First-principles data

RhCo in R-3m, +1.6% uniaxial strain along [0001] by PBEsol → average strain perpendicular to the loading direction -0.271 %
YLaO3 in P3m1, uniaxial strain ε = +2% along [11-20] by PBEsol → average strain perpendicular to the loading direction -0.796 %
Ta4ZrC5 in R-3m, uniaxial strain ε = +0.8% along [0001] by r2SCAN → average strain perpendicular to the loading direction -0.214 %
VO in R-3m, -0.5% uniaxial strain along [0001] by PBE → average strain perpendicular to the loading direction 0.094 %
CaCuP in P63/mmc, +1.5% uniaxial strain along [0001] by r2SCAN → average strain perpendicular to the loading direction -0.232 %
Mo2WNbS8 in P3m1, uniaxial strain ε = +0.75% along [1-100] by PBE+D3(BJ) → average strain perpendicular to the loading direction -0.138 %
Ga2In3P4As in R3m, uniaxial strain ε = -0.75% along [0001] by PBE → average strain perpendicular to the loading direction 0.161 %
MoPb2 in P6422, -1.5% uniaxial strain along [1-100] by PBEsol → average strain perpendicular to the loading direction 0.442 %